At the PBEsol level, the (001) face of rutile hafnia (8.0 Å thick film) shows an electron affinity (EA) of 2.0 eV. Measurements on HfO2 (phase not stated) find an electron affinity of 2.5 eV. At the PBE level, the (010) face of ordered AlP0.5As0.5 (space group No. 8) (9.9 Å thick film) shows an electron affinity (EA) of 4.6 eV. According to PBEsol, the (11-20) face of In1 N1 P1 Sc1 (space group No. 160) (3.8 Å thick film) has an electron affinity (EA) of 3.4 eV. According to LDA, a 2D slab of Cl3 Ga4 N3 (space group No. 8) (1-layer) (remark: doubtful) has an electron affinity (EA) of 4.9 eV.